* a Ge vacancy near the interface of HfO2/SiO2 on Si0.75Ge0.25(001) strained to Si, 3.1 Å into the Si0.75Ge0.25 from interface 4, the lower (001) face of Si0.75Ge0.25 against SiO2, at a site bonded to 2 Ge + 2 Si: r²SCAN (remark: one site in one model; not converged with the cell's size; the same calculation in HSE06 missed its lab check) Et − Ev (0/-1), Si₀.₇₅Ge₀.₂₅ 0.18 eV, Et − Ev (-1/-2), Si₀.₇₅Ge₀.₂₅ 0.43 eV